DFT results

Within HSE06 + SOC, AlAs0.25Sb0.75/GaAs0.4375Sb0.5625 on GaSb(001) is found to have a band offset CBM(GaAs<sub>0.4375</sub>Sb<sub>0.5625</sub>) − CBM(AlAs<sub>0.25</sub>Sb<sub>0.75</sub>) of -0.686 eV, a band offset VBM(AlAs<sub>0.25</sub>Sb<sub>0.75</sub>) − VBM(GaAs<sub>0.4375</sub>Sb<sub>0.5625</sub>) of -0.461 eV, a calculated band gap of AlAs<sub>0.25</sub>Sb<sub>0.75</sub> of 1.380 eV and a calculated band gap of GaAs<sub>0.4375</sub>Sb<sub>0.5625</sub> of 0.234 eV.
a BaSn<sub>0.25</sub>Ti<sub>0.75</sub>O<sub>3</sub>/SrSn<sub>0.75</sub>Ti<sub>0.25</sub>O<sub>3</sub> heterostructure on a (001) BaSn<sub>0.25</sub>Ti<sub>0.75</sub>O<sub>3</sub> substrate was studied in a dielectric-dependent hybrid + SOC (remark: this method failed a lab check: barrier for electrons), where its band offset CBM(SrSn<sub>0.75</sub>Ti<sub>0.25</sub>O<sub>3</sub>) − CBM(BaSn<sub>0.25</sub>Ti<sub>0.75</sub>O<sub>3</sub>) equals 1.256 eV.
Within HSE06 + SOC, Al0.4375Ga0.5625N/Al0.6875Ga0.3125N on Al0.6875Ga0.3125N(0001) is found to have a band offset CBM(Al<sub>0.6875</sub>Ga<sub>0.3125</sub>N) − CBM(Al<sub>0.4375</sub>Ga<sub>0.5625</sub>N) of 0.337 eV, a calculated band gap of Al<sub>0.4375</sub>Ga<sub>0.5625</sub>N of 4.223 eV and a calculated band gap of Al<sub>0.6875</sub>Ga<sub>0.3125</sub>N of 4.749 eV.
an InGaAs (In fraction 0.5625)/Al<sub>0.5</sub>Ga<sub>0.5</sub>As<sub>0.75</sub>Sb<sub>0.25</sub> heterostructure on a (001) InP substrate was studied in HSE06 + SOC, where its band offset CBM(Al<sub>0.5</sub>Ga<sub>0.5</sub>As<sub>0.75</sub>Sb<sub>0.25</sub>) − CBM(In<sub>0.5625</sub>Ga<sub>0.4375</sub>As) equals 0.801 eV, its band offset VBM(In<sub>0.5625</sub>Ga<sub>0.4375</sub>As) − VBM(Al<sub>0.5</sub>Ga<sub>0.5</sub>As<sub>0.75</sub>Sb<sub>0.25</sub>) equals -0.043 eV, its calculated band gap of In<sub>0.5625</sub>Ga<sub>0.4375</sub>As equals 0.601 eV and its calculated band gap of Al<sub>0.5</sub>Ga<sub>0.5</sub>As<sub>0.75</sub>Sb<sub>0.25</sub> equals 1.359 eV.
Within a dielectric-dependent hybrid + SOC, CaSnO3/K0.5Ag0.5Ta0.25Nb0.75O3 on K0.5Ag0.5Ta0.25Nb0.75O3(001) (remark: this method failed a lab check: barrier for electrons) is found to have a band offset CBM(K<sub>0.5</sub>Ag<sub>0.5</sub>Ta<sub>0.25</sub>Nb<sub>0.75</sub>O<sub>3</sub>) − CBM(CaSnO<sub>3</sub>) of -1.143 eV.
Within a dielectric-dependent hybrid + SOC, a LaGa<sub>0.5</sub>In<sub>0.5</sub>O<sub>3</sub>/LaGaO<sub>3</sub> heterostructure on a (001) SrTiO<sub>3</sub> substrate (remark: this method failed a lab check: barrier for electrons) is found to have a band offset CBM(LaGaO<sub>3</sub>) − CBM(LaGa<sub>0.5</sub>In<sub>0.5</sub>O<sub>3</sub>) of 0.188 eV.
Within HSE06 + SOC, an InAlSb (In fraction 0.1875)/InPSb (Sb fraction 0.5) heterostructure on a (001) InAs<sub>0.4375</sub>Sb<sub>0.5625</sub> substrate is found to have a band offset CBM(InP<sub>0.5</sub>Sb<sub>0.5</sub>) − CBM(In<sub>0.1875</sub>Al<sub>0.8125</sub>Sb) of -0.969 eV, a band offset VBM(In<sub>0.1875</sub>Al<sub>0.8125</sub>Sb) − VBM(InP<sub>0.5</sub>Sb<sub>0.5</sub>) of -0.003 eV, a calculated band gap of In<sub>0.1875</sub>Al<sub>0.8125</sub>Sb of 1.295 eV and a calculated band gap of InP<sub>0.5</sub>Sb<sub>0.5</sub> of 0.324 eV.
Within HSE06 + SOC, an In<sub>0.1875</sub>Al<sub>0.8125</sub>As<sub>0.625</sub>P<sub>0.375</sub>/CdMgS (Cd fraction 0.3125) heterostructure on a (110) Ge substrate (remark: this method failed a lab check: barrier for electrons) is found to have a band offset CBM(Cd<sub>0.3125</sub>Mg<sub>0.6875</sub>S) − CBM(In<sub>0.1875</sub>Al<sub>0.8125</sub>As<sub>0.625</sub>P<sub>0.375</sub>) of -0.170 eV.
a CdSSe (Se fraction 0.1875)/ZnMgSe (Zn fraction 0.0625) heterostructure on a (001) InP substrate was studied in HSE06 + SOC, where its band offset CBM(Zn<sub>0.0625</sub>Mg<sub>0.9375</sub>Se) − CBM(CdS<sub>0.8125</sub>Se<sub>0.1875</sub>) equals 1.144 eV, its band offset VBM(CdS<sub>0.8125</sub>Se<sub>0.1875</sub>) − VBM(Zn<sub>0.0625</sub>Mg<sub>0.9375</sub>Se) equals 0.350 eV, its calculated band gap of CdS<sub>0.8125</sub>Se<sub>0.1875</sub> equals 1.905 eV and its calculated band gap of Zn<sub>0.0625</sub>Mg<sub>0.9375</sub>Se equals 3.398 eV.
Al0.6875Ga0.3125As0.5625Sb0.4375/In0.625Al0.375As on InP(001) was studied in HSE06 + SOC, where its band offset CBM(In<sub>0.625</sub>Al<sub>0.375</sub>As) − CBM(Al<sub>0.6875</sub>Ga<sub>0.3125</sub>As<sub>0.5625</sub>Sb<sub>0.4375</sub>) equals -0.626 eV, its band offset VBM(Al<sub>0.6875</sub>Ga<sub>0.3125</sub>As<sub>0.5625</sub>Sb<sub>0.4375</sub>) − VBM(In<sub>0.625</sub>Al<sub>0.375</sub>As) equals 0.249 eV, its calculated band gap of Al<sub>0.6875</sub>Ga<sub>0.3125</sub>As<sub>0.5625</sub>Sb<sub>0.4375</sub> equals 1.526 eV and its calculated band gap of In<sub>0.625</sub>Al<sub>0.375</sub>As equals 1.149 eV.
a BiScO<sub>3</sub>/AgTaO<sub>3</sub> heterostructure on a (001) BiScO<sub>3</sub> substrate was studied in a dielectric-dependent hybrid + SOC (remark: this method failed a lab check: barrier for electrons), where its band offset CBM(AgTaO<sub>3</sub>) − CBM(BiScO<sub>3</sub>) equals -0.310 eV.
an AlGaN (Al fraction 0.375)/AlGaN (Al fraction 0.5) heterostructure on a (0001) GaN substrate was studied in HSE06 + SOC, where its band offset CBM(Al<sub>0.5</sub>Ga<sub>0.5</sub>N) − CBM(Al<sub>0.375</sub>Ga<sub>0.625</sub>N) equals 0.164 eV, its calculated band gap of Al<sub>0.375</sub>Ga<sub>0.625</sub>N equals 3.881 eV and its calculated band gap of Al<sub>0.5</sub>Ga<sub>0.5</sub>N equals 4.121 eV.
an InGaSb (In fraction 0.875)/InAlSb (In fraction 0.9375) heterostructure on a (001) InSb substrate was studied in HSE06 + SOC (remark: a layer has next to no gap), where its band offset CBM(In<sub>0.9375</sub>Al<sub>0.0625</sub>Sb) − CBM(In<sub>0.875</sub>Ga<sub>0.125</sub>Sb) equals 0.133 eV, its band offset VBM(In<sub>0.875</sub>Ga<sub>0.125</sub>Sb) − VBM(In<sub>0.9375</sub>Al<sub>0.0625</sub>Sb) equals 0.051 eV, its calculated band gap of In<sub>0.875</sub>Ga<sub>0.125</sub>Sb equals -0.024 eV and its calculated band gap of In<sub>0.9375</sub>Al<sub>0.0625</sub>Sb equals 0.160 eV.
a ZnSeTe (Te fraction 0.625)/Zn<sub>0.25</sub>Cd<sub>0.75</sub>S<sub>0.875</sub>Te<sub>0.125</sub> heterostructure on a (110) InP substrate was studied in HSE06 + SOC, where its band offset CBM(Zn<sub>0.25</sub>Cd<sub>0.75</sub>S<sub>0.875</sub>Te<sub>0.125</sub>) − CBM(ZnSe<sub>0.375</sub>Te<sub>0.625</sub>) equals -0.878 eV, its band offset VBM(ZnSe<sub>0.375</sub>Te<sub>0.625</sub>) − VBM(Zn<sub>0.25</sub>Cd<sub>0.75</sub>S<sub>0.875</sub>Te<sub>0.125</sub>) equals 0.752 eV, its calculated band gap of ZnSe<sub>0.375</sub>Te<sub>0.625</sub> equals 1.838 eV and its calculated band gap of Zn<sub>0.25</sub>Cd<sub>0.75</sub>S<sub>0.875</sub>Te<sub>0.125</sub> equals 1.713 eV.
a SiGe (Ge fraction 0.4375)/SiGe (Ge fraction 0.0625) heterostructure on a (001) Si substrate was studied in HSE06 + SOC, where its band offset CBM(Si<sub>0.9375</sub>Ge<sub>0.0625</sub>) − CBM(Si<sub>0.5625</sub>Ge<sub>0.4375</sub>) equals -0.133 eV, its band offset VBM(Si<sub>0.5625</sub>Ge<sub>0.4375</sub>) − VBM(Si<sub>0.9375</sub>Ge<sub>0.0625</sub>) equals 0.390 eV, its calculated band gap of Si<sub>0.5625</sub>Ge<sub>0.4375</sub> equals 0.816 eV and its calculated band gap of Si<sub>0.9375</sub>Ge<sub>0.0625</sub> equals 1.073 eV.
an AlGaAs (Al fraction 0.3125)/InAlP (In fraction 0.625) heterostructure on a (001) GaAs substrate was studied in HSE06 + SOC, where its band offset CBM(In<sub>0.625</sub>Al<sub>0.375</sub>P) − CBM(Al<sub>0.3125</sub>Ga<sub>0.6875</sub>As) equals 0.011 eV, its band offset VBM(Al<sub>0.3125</sub>Ga<sub>0.6875</sub>As) − VBM(In<sub>0.625</sub>Al<sub>0.375</sub>P) equals 0.457 eV, its calculated band gap of Al<sub>0.3125</sub>Ga<sub>0.6875</sub>As equals 1.718 eV and its calculated band gap of In<sub>0.625</sub>Al<sub>0.375</sub>P equals 2.185 eV.